Computed values

pristine TiN(100), reaction RuCp2 → C10H9Ru* + H* (by C-H scission, with the H going to the surface's N; RuCp2 = bis(cyclopentadienyl)ruthenium) at a full inhibitor layer of butanethiol (bound by BuSH → C4H9S* + ½ H2; 5.6 per nm²), less one molecule per cell,, 1.78 nm² supercell / r2SCAN+rVV10 (remark: an unconfirmed saddle; other bonds change too; the reference layer relaxed to a lower form) / Bader charge of the reacting Ti atom at the transition state 1.91 e / Bader charge of the reacting N atom at the transition state -1.73 e / Bader charge of the reacting C atom at the transition state -0.48 e / Bader charge of the reacting H atom at the transition state 0.36 e
hydroxylated anatase TiO2(001), with 4.7 terminal OH per nm², etch step *Ti + *OH + HF(g) + NH3(g) → *Ti-F + H2O(g) + NH3(g) (HF turning OH into H2O, with NH3 as the proton's relay), 1.28 nm² surface cell / r2SCAN+rVV10 (remark: the saddle covers only a later part of the step) / Bader charge of the reacting Ti atom at the transition state 2.40 e / Bader charge of the reacting O atom at the transition state -1.25 e / Bader charge of the reacting F atom at the transition state -0.78 e / Bader charge of the reacting N atom at the transition state -1.14 e
bare TiSi2(001) in the C54 phase, reaction MoCl5 → MoCl4* + Cl* at a full inhibitor layer of butanal (bound by butanal → C4H7O* + H*; 3.8 per nm²), less one molecule per cell,, 1.57 nm² supercell / r2SCAN+rVV10 (remark: an unconfirmed saddle; other bonds change too; the inhibitors move aside, over an unknown barrier; the slab has a lower form) / Bader charge of the reacting Ti atom at the transition state 1.44 e / Bader charge of the reacting Si atom at the transition state -0.52 e / Bader charge of the reacting Mo atom at the transition state 1.28 e / Bader charge of the reacting Cl atom at the transition state -0.60 e